Computed values

Formula & Space group & Case & Functional & Remark & Result \\
\hline
ordered Mg$_3$In$_{0.5}$Al$_{0.5}$ & P4/mmm, tetragonal & Sn$_\text{Mg}$ (next to 4 In and 8 Mg), 1 in 24 & sX-LDA & - & DOS near E$_F$ (about ±0.4 eV) 0.387 states/eV per atom \\
Ag$_4$Pt$_3$Cu$_2$ & Imm2, orthorhombic & - & GGA-PBEsol & - & DOS near E$_F$ (about ±0.4 eV) 0.479 states/eV per atom; enthalpy of mixing ΔH$_{mix}$ from the I4/mmm end members Pt$_5$Ag$_4$ and Cu$_5$Ag$_4$ -27.85 meV atom⁻¹ \\
Rh$_3$MnHf$_4$ & P4/mmm, tetragonal & (110) face, 6.8 Å film & HISS & doubtful: it includes the strain energy of another functional's geometry & surface formation energy 1.50 J m-2 \\
Na$_4$C$_4$PN$_3$ & Fmm2, orthorhombic & - & HSE & - & calculated bandgap energy 4.58 eV \\
Zn$_3$PBrI$_2$ & Pm, monoclinic & Ge$_\text{P}$, 1 in 4 & PET-OMat-S (machine-learned potential) & - & ΔE$_{sub}$ 1.71 eV \\
Fe3Co2Ni3 & P4mm & (110) surface, 6.9 Å film & GGA-PBEsol & - & vacuum work function 4.72 eV \\
In$_3$Ag$_3$Y$_3$Sr$_2$Ba & Imm2, orthorhombic & - & HSE & - & calculated bandgap energy 0.00 eV \\
SnTiS$_4$ & Imma, orthorhombic & (110) face, 7.5 Å film & HSE & - & ionization potential (IP) 6.69 eV \\
RbSbS2 & P-1 & (010) surface, 9.2 Å film & MACE-MPA-0 (machine-learned potential) & - & surface formation energy 0.22 J m-2 \\
Zn$_2$Ag$_{10}$Ba & P-1, triclinic & neutral V$_\text{Ag}$ (site 5 of 6), 26-atom cell & r²SCAN & - & average outward displacement of the defect's nearest neighbors -0.013 Å; largest displacement of a host atom 0.159 Å \\
Nb$_2$Sn$_2$PtS$_{10}$ & Cm, monoclinic & two-dimensional crystal, 2 layers & HISS & - & calculated bandgap energy 0.46 eV \\
nickel monoboride & I4$_1$/amd, tetragonal & (110) face, 6.2 Å film & r²SCAN & - & DOS near E$_F$ (about ±0.2 eV) 0.431 states/eV per atom \\
C14 Laves phase Os$_2$Gd & - & - & GGA-PBEsol & - & DOS near E$_F$ (about ±0.4 eV) 0.963 states/eV per atom; spin polarization around the Fermi energy 0.77 %; max. atomic spin moment m$_s$ 7.001 Bohr magnetons \\
monoclinic silver carbonate & - & Mo$_\text{Ag}$, 1 in 12 & LDA & doubtful: the moment doesn't fit the electron count, so bands are partly filled on this k-mesh & net magnetic moment of the simulation cell (spin only) 4.417 Bohr magnetons; max. atomic spin moment m$_s$ 2.926 Bohr magnetons \\
Hg$_6$SSe$_2$Te$_3$ & P1, triclinic & Sb$_\text{Te}$ (site 1 of 3), 1 in 9 & MS-B86bl & doubtful: it includes the strain energy of another functional's geometry & ΔE$_{sub}$ 0.83 eV \\
Zr$_2$Ge & P-62m, hexagonal & - & PET-OMAD-S (machine-learned potential) & - & lowest ω$_{opt}$(Γ) (< 0 if imaginary) 79.25 1/cm \\
RaBiO2I & Cmcm & (100) surface, 9.2 Å film & HSE & - & calculated bandgap energy 1.68 eV \\
Rh$_3$LaMg$_9$ & P-1, triclinic & neutral Rh$_\text{Mg}$ (next to 8 Mg and 2 Rh), 26-atom cell & MS-B86bl & - & DOS near E$_F$ (about ±0.4 eV) 0.654 states/eV per atom \\
Ni$_6$PdPt$_2$ & P4$_2$/mnm, tetragonal & - & PET-OMat-S (machine-learned potential) & - & lowest ω$_{opt}$(Γ) (< 0 if imaginary) 59.27 1/cm \\
RhPdAs & P4/nmm & (100) surface, 5.8 Å film & r²SCAN & - & surface formation energy 1.39 J m-2 \\
americium antimonide & R-3m, rhombohedral & Ga$_\text{Sb}$, 1 in 14 & GGA-PBEsol & - & ΔE$_{sub}$ 1.75 eV \\
Al$_{10}$CuMo & P-1, triclinic & neutral V$_\text{Al}$ (next to 9 Al and 3 Cu), 36-atom cell, from the pure elements & vdW-DF2 & doubtful: it includes the strain energy of another functional's geometry & formation energy E$_f$ -0.44 eV \\
MnCsAs & P4/nmm, tetragonal & neutral V$_\text{Cs}$, 24-atom cell & LDA & - & net magnetic moment of the simulation cell (spin only) 0.000 Bohr magnetons; max. atomic spin moment m$_s$ 3.112 Bohr magnetons \\
CuAsSe$_2$ & - & (100) thin film, about 8 Å thick (on the ordered crystal's own axes), with Sb for the outermost As & HSE & - & calculated bandgap energy 0.87 eV \\
PbS2 & Pnnm & (001) surface, 10.9 Å film & mTASK & - & ionization potential (IP) 4.07 eV \\
VTi$_5$C$_3$ & Cmmm, orthorhombic & - & r²SCAN & - & length of lattice vector a 7.110 Å; b 20.85 Å; lattice parameter c 3.096 Å \\
SnCu$_2$Pd$_2$ & C2/m, monoclinic & (100) face, 12.6 Å film & r²SCAN+SOC & doubtful: it includes the strain energy of another functional's geometry & surface formation energy 1.18 J m-2 \\
In6HgTe4 & P-1 & (110) surface, 8.1 Å film & HSE & - & calculated bandgap energy 0.87 eV \\
SrLi$_4$As$_2$ & R-3m, rhombohedral & Si$_\text{As}$, 1 in 14 & HSE & doubtful & net magnetic moment of the simulation cell (spin only) 0.000 Bohr magnetons; max. atomic spin moment m$_s$ 0.000 Bohr magnetons \\
Bi$_3$In$_2$Ca$_2$ & - & (001) thin film, about 10 Å thick ({0001} on the underlying hexagonal axes) & HSE & - & DOS near E$_F$ (about ±0.2 eV) 0.383 states/eV per atom \\
trigonal barium disilicide & P-3m1, trigonal & neutral H$_\text{i}$, 27-atom cell, Ba-rich & r²SCAN+SOC & - & formation energy E$_f$ -0.06 eV \\
In$_3$Ni & P4$_2$/mnm, tetragonal & (100) face, 10.1 Å film & vdW-DF-cx & doubtful: it includes the strain energy of another functional's geometry & surface formation energy 0.93 J m-2 \\